Simulation summary

Q: What does PBEsol give for Ca₃Cd₂Se₄Te (Cm) (remark: doubtful: the cell and its end members may not have kept one structure)?
A: The excess enthalpy over a mechanical mixture of I4/m Ca₅Se₄Te and I4/m Cd₅Se₄Te is 17.25 meV per atom.